Simulation summary

bilayer of α-In2Se3 (fourfold side down) on α-In2Se3 (fourfold side up) midway between AcBbA BcCaB and AcBbA CaAbC stacking, under a vertical pressure of 2 GPa, sites lettered from the bottom, anions in capitals by rev-vdW-DF2 (remark: not checked against measurements; a layer's own planes slip at some shifts, so it may keep its form only by symmetry; sensitive to the choice of valence shells) => energy (enthalpy) relative to AcBbA BcCaB stacking 44.25 meV per unit cell, interlayer spacing between the facing atomic planes 2.861 Å